DFT results

Zr₆RuSe₂ in #189 was studied in r2SCAN, where its resistivity times mean free path along worst axis equals 34.0 ×10⁻¹⁶ Ω m².

4H-gold was studied in r2SCAN, where its resistivity times mean free path along worst axis equals 10.6 ×10⁻¹⁶ Ω m².

Ca₃Pt in #63 was studied in r2SCAN+rVV10, where its resistivity times mean free path along worst axis equals 48.8 ×10⁻¹⁶ Ω m².

CrRh₂Zn in #123 was studied in r2SCAN, where its resistivity times mean free path along worst axis equals 46.0 ×10⁻¹⁶ Ω m².

Within r2SCAN, Ca₃Rh₄Ga₂ in #12 is found to have a resistivity times mean free path along worst axis of 42.1 ×10⁻¹⁶ Ω m².

Within r2SCAN, Mg₃Pt₂Sn₂ in #194 is found to have a resistivity times mean free path along worst axis of 27.1 ×10⁻¹⁶ Ω m².

Ba2IrGa2 in R-3m was studied in r2SCAN+rVV10, where its resistivity times mean free path along worst axis equals 122 ×10⁻¹⁶ Ω m².

Nb₂IrPd in #123 was studied in r2SCAN, where its resistivity times mean free path along worst axis equals 6.90 ×10⁻¹⁶ Ω m².

Within r2SCAN, Sc₃Ru₃GeAs₂ in #189 is found to have a resistivity times mean free path along worst axis of 144 ×10⁻¹⁶ Ω m².

MgCu₅Au₆ in #71 was studied in r2SCAN, where its resistivity times mean free path along worst axis equals 10.0 ×10⁻¹⁶ Ω m².

Within r2SCAN+rVV10, AuSn₃Te₂ in #139 is found to have a resistivity times mean free path along worst axis of 19.6 ×10⁻¹⁶ Ω m².

Within r2SCAN, CaIr₃Ga₄ in #123 is found to have a resistivity times mean free path along worst axis of 18.0 ×10⁻¹⁶ Ω m².

Within r2SCAN+rVV10, Ca₇Sb₃N₂ in #139 is found to have a resistivity times mean free path along worst axis of 91.9 ×10⁻¹⁶ Ω m².

Ca₅Zn₂Bi in #140 was studied in r2SCAN, where its resistivity times mean free path along worst axis equals 43.6 ×10⁻¹⁶ Ω m² and its spin polarisation of current equals -22 %.

Within r2SCAN, Ca₂YIn₃ in #123 is found to have a resistivity times mean free path along worst axis of 26.5 ×10⁻¹⁶ Ω m².

HfPtAg in #129 was studied in r2SCAN, where its resistivity times mean free path along worst axis equals 27.5 ×10⁻¹⁶ Ω m².